r2SCAN+rVV10 run on (101)-oriented α-cristobalite SiO2 with a single-silanol surface concentration of 4.9 × 10¹⁴ cm⁻², O atom (in C6H19GaHfN3O2; bonded to H and Ga; accepting an H bond from O) of the adsorbed product of the step Ga-O-H* + Hf(NMe2)4 → Ga-O-Hf(NMe2)3* + HNMe2 (earlier: GaMe3 binds at O-H and loses Me as CH4, then H2O replaces the grafted group's Me with OH, releasing CH4 (twice)), surface coverage 0.61 nm⁻² (remark: the product may have lower forms) finished: O-H bond distance = 0.96 Å, O-Ga bond distance = 1.80 Å, H-to-acceptor distance in the hydrogen bond received from oxygen = 1.67 Å, vertical distance above the highest heavy atom of the adsorbate-free surface = 1.2 Å
r2SCAN+rVV10 run on hydroxylated α-Al2O3(0001) surface with 15.3 bridging OH groups per nm², surface O atom (bonded to H and 2 Al, and to Mo of the adsorbate; level with the adsorbate-free surface's top heavy atom) beside the adsorbed product of the step O-H* + O-MoF5* → (O)2MoF4* + HF (earlier: MoF6 binds at O-H and loses F as HF), surface coverage 0.73 nm⁻² (remark: the product may have lower forms) finished: O-H bond distance = 0.96 Å, shortest O–Al bond length = 1.84 Å, length of the longest oxygen–aluminum bond = 1.98 Å, O–Mo(ads) bond length = 2.32 Å
r2SCAN+rVV10 run on OH-terminated amorphous InGaZnO4 (6.9 OH nm⁻²), surface O atom (bonded to H and In, and to Zr of the adsorbate; donating an H bond to O; level with the adsorbate-free surface's top heavy atom) beside the adsorbed product of the step O-ZrCl3* + H2O → O-ZrCl2(OH)* + HCl (earlier: ZrCl4 binds at O-H and loses Cl as HCl), surface coverage 0.86 nm⁻² (remark: one small patch, and a learned potential made the glass; the surface is metastable, as it has a lower form; the product may have lower forms) finished: O-H bond distance = 1.00 Å, O-In bond distance = 2.20 Å, O–Zr(ads) bond length = 2.06 Å, r(H···O) as hydrogen-bond donor = 1.60 Å